{"formula": "chalcopyrite copper indium selenide", "case": "(1 1 0) slab, t_film = 4.1 Å", "experimental value": "bulk CuInSe2 (I-42d): band gap 1.04 eV (298 K)", "xc": "HSEsol", "computed smallest valence-to-conduction band gap at the same k-point [eV]": 2.124}
{"formula": "orthorhombic RuSc3C4", "sg": "#71", "xc": "r2SCAN+D3(BJ)-ATM", "remark": "doubtful: it includes the strain energy of another functional's geometry", "formation energy per atom [eV/atom]": -0.7}
{"formula": "beta-trigermanium tetranitride", "case": "(0001) slab, t_film = 4.6 Å", "xc": "DFT-PBEsol", "surface energy [J m⁻²]": 2.2}
{"formula": "ZrTiSe4", "sg": "P2/m", "xc": "DFT-r2SCAN", "remark": "doubtful: it includes the strain energy of another functional's geometry", "formation energy per atom [eV/atom]": -1.4}